First-principles data

## ordered Cd0.5Zn0.5O(010) slab (Pmn21, orthorhombic), 18.3 Å thick film
DFT (LDA) results
work function: 5.8 eV

## LiCa3MgB3N6 (R-3m), O substituting for N, 1 in 12
DFT-r2SCAN results
lattice constant a: 9.992 Å
lattice constant c: 5.888 Å
mean distance from the doped site to its nearest neighbour: 1.350 Å
change in volume per atom: 0.362 %